DFT results

[r²SCAN+rVV10] α-cristobalite SiO2(101) with 4.9 single silanols per nm², band of the Hf-O stretch of OH bonded to Hf (mixed with the bend of OH bonded to Hf; the 3rd highest in wavenumber of 3 such; 2 modes per cell) at the reacting site before the step Hf-O-H* + InMe3 → Hf-O-InMe2* + CH4 (earlier: HfCl4 binds at O-H and loses Cl as HCl, then H2O replaces the grafted group's Cl with OH, releasing HCl (three times)), 1.6 nm² cell (remark: not checked against measurements): infrared intensity (per cell, field normal to the surface) = 14 km/mol